Computed values

[r2SCAN+rVV10] tetragonal La4HfAs5 in I4: resistivity times mean free path along worst axis = 41.2 ×10⁻¹⁶ Ω m²
[r2SCAN+rVV10] TaTe2 in C2/m: interband ε2 (3 eV) = 11, interband ε2 (5 eV) = 12
[r2SCAN+rVV10] orthorhombic MnThTe3 in Cmcm: distance to the next valence band of its spin = 0.43 eV
[r2SCAN+rVV10] monoclinic C7H5KOS in C2/c: nearest neighbours (H–C) = 1.08 Å, nearest neighbours (C–O) = 1.24 Å, nearest neighbours (C–C) = 1.39 Å, nearest neighbours (C–S) = 1.73 Å, nearest neighbours (K–O) = 2.62 Å